Simulation summary

HSE06 hybrid DFT run on orthorhombic LaMn2Ge2N (Cmmm), -2% biaxial strain parallel to (001) finished: magnetic moment = 0.00 μB per atom
DFT (PBEsol) run on tetragonal NiTa7 (P4/mmm) finished: density of states within about 0.2 eV of the Fermi level = 0.672 states/eV per atom, shear modulus (Hill average) = 77.17 GPa, Young's modulus (Hill average) = 206.3 GPa, elastic constant C11 = 319.3 GPa, elastic constant C12 = 158.0 GPa, elastic constant C13 = 164.7 GPa
HSE06 hybrid DFT run on monoclinic Zn2HgO3 (C2/m) finished: volume = 12.1 Å³ per atom
MACE-MPA-0 (machine-learned potential) run on tetragonal HfZrSn (P4/nmm) finished: elastic constant C44 = 34.09 GPa, Poisson's ratio (Hill average) = 0.352
DFT (PBEsol) run on monoclinic lead antimonate (Pb2Sb2O7) (C2/m) (remark: without LO-TO splitting) finished: highest zone-center phonon = 769 cm⁻¹
HSE06 hybrid DFT run on MgZnO2 (P4/mmm) (remark: doubtful: it includes the strain energy of another functional's geometry) finished: formation energy = -2.14 eV per atom
DFT-LDA run on tetragonal Ba2IrO4 (I4/mmm) finished: density of states within about 0.2 eV of the Fermi level = 0.538 states/eV per atom
DFT (PBEsol) run on tetragonal Ag2TeI4 (I4/m), ε_biax = +1.6% in the (100) plane, all other strains zero finished: computed smallest direct gap = 1.501 eV
sX-LDA run on trigonal AgCu3Al2 (P3m1) finished: density of states within about 0.2 eV of the Fermi level = 0.246 states/eV per atom
r2SCAN meta-GGA run on rhombohedral vanadium diselenide (VSe2) (R3m), at 1 GPa finished: largest spin moment on one atom = 1.063 μB
DFT (PBEsol) run on MoP2 (Cmc21), +2% biaxial strain in the (100) plane finished: density of states within about 0.2 eV of the Fermi level = 0.165 states/eV per atom, energy relative to the unstrained cell = 14.44 meV/atom, mean in-plane stress, positive in tension = 7.800 GPa
DFT (PBEsol) run on Fr2RbH3 (I4/mmm), -1% biaxial strain in the (100) plane finished: energy relative to the unstrained cell = 0.420 meV/atom, mean in-plane stress, positive in tension = -0.232 GPa